Computed values

Mg4PtF12 (P21212) by r2SCAN -> modulus of elasticity in shear 35 GPa, Young's modulus 88 GPa